the aqueous cleavage of the Sn-O bond of Sn(OH)3-OZn(OH)(H2O)2 (a cluster model of an oxide of In, Ga, Zn or Sn, such as IGZO or ITO) by oxalic acid (3 additional explicit waters, etchant concentration 1 mol/L, via initial coordination of the entering group to the metal) was studied in r2SCAN-D4/SMD//B3LYP-D4 (remark: this method missed its lab check; the metal has fewer neighbors than in many solids, so may react far more easily than its film; the metal may hold too few waters; ωB97M-V's barriers on metals are below measured ones; forms with a further bridge, which can be much lower, were left out), where its Gibbs energy barrier at 25 °C (largest rise from the reactants or any minimum reached first) equals 78.1 kJ/mol and its log10 of the Eyring rate per bond in s⁻¹ (25 °C, 1 mol/L of etchant) equals -0.9. the aqueous In(OH)F(H2O)-NHIn(OH)2(H2O) + H3PO4 reaction (In–N cleavage, InN cluster model) (alternative path (not the lowest found) with the incoming ligand adding to the metal first, 3 extra explicit waters, 1 M etchant) was studied in ωB97M-V/C-PCM//B3LYP-D4 (remark: this method missed its lab check; the metal has fewer neighbors than in many solids, so may react far more easily than its film; the metal may hold too few waters; ωB97M-V's barriers on metals are below measured ones; forms with a further bridge, which can be much lower, were left out), where its Gibbs energy barrier at 25 °C (largest rise from the reactants or any minimum reached first) equals 79.8 kJ/mol.